monoclinic IrSiS [P2₁/c, no. 14]; HSE; volume 15 Å³/atom
rhombohedral Nb₂RhC [R3̄m, no. 166]; GGA-PBEsol; volume 14 Å³/atom
rhombohedral CdZn₄S₅ [R3m, no. 160]; r²SCAN; volume 21 Å³/atom
Mg6MnO8 [Fm-3m]; r²SCAN+U; volume 10 Å³/atom